Simulation summary

r2SCAN + T-matrix and Boltzmann transport run on 4H-SiC in P6_3mc, no. 186, Br at the C position (Br(C)), 4H phase, 1×10²⁰ cm⁻³ defects on C h sites, charge state +3, without free-carrier scattering (remark: this method missed its lab check on dopants that give free carriers; the defect's scattering is probably a little low) finished: lattice thermal conductivity perpendicular to the c axis at 300 K = 173 W m-1 K-1, lattice thermal conductivity along the c axis at 300 K = 153 W m-1 K-1